Computed values

Q: What does HISS give for selenium replacing oxygen (Se$_{O}$) in monoclinic hafnium oxide (4-coordinate O site, mean O–Hf bond length 2.20 Å, spin-only moments 1 μB (charge +5) and 0 μB (charge +4)) (remark: it has rearranged away from the named sites; one charge is never the lowest (negative U); an unsure charge correction; the host also self-traps holes; such values missed their lab check)?
A: The vertical optical ionization energy, hole to the valence band, initial charge state +5 is 1.45 eV.